At the SCAN level, Sb substituting for S (site 4 of 4) in NbW2MoS8 (P-6m2) (12.5% Sb) (remark: doubtful) shows a density of states within about 0.4 eV of the Fermi energy of 0.108 states/eV per atom.
At the DFT (LDA) level, Bi substituting for Sb in AuSb2 (Pa-3) (6.25% Bi) shows a density of states within about 0.4 eV of the Fermi energy of 0.429 states/eV per atom.
At the RPBE level, a neutral Sn vacancy (V_Sn) (next to 6 Se) in Cd2SSe3Sn2 (R3m, rhombohedral) (32-atom cell, from the pure elements) (remark: doubtful: it includes the strain energy of another functional's geometry) shows a formation enthalpy of -0.33 eV.
According to DFT (PBEsol), layered perovskite cesium antimony bromide has an enthalpy of formation of -1.34 eV atom⁻¹.
According to DFT (PBE), Br at the Se position (Br_Se) in a sheet of Sb2SeTe2 (under +0.75% of biaxial strain in its plane, 25% Br) (remark: doubtful) has a work function φ of 4.47 eV.
At the DFT (PBE) level, HfTiSi4 (Amm2) shows an a-axis length of 3.619 Å, a lattice constant b of 3.612 Å and a cell length c of 14.12 Å.
According to PET-OMAD-S (machine-learned potential), GaN2Y (P3m1, trigonal) has an average volume per atom of 14.6 Å³ per atom.
According to DFT (PBEsol), a neutral O interstitial in SnGeSi2O8 (Cmm2) (24-atom cell) has a maximum atomic displacement in the host lattice of 0.622 Å.